{"compound": "MgSn2Sb2(1 0 0) surface", "space_group": "Cmc2_1", "system": "t_film = 9.5 Å", "method": "PBEsol", "specific surface energy [J m⁻²]": 0.45}
{"compound": "YWN3(0 0 1) surface", "space_group": "Cmcm", "system": "t_film = 12.0 Å", "method": "r2SCAN+rVV10+SOC", "remark": "doubtful: it includes the strain energy of another functional's geometry", "specific surface energy [J m⁻²]": 1.49}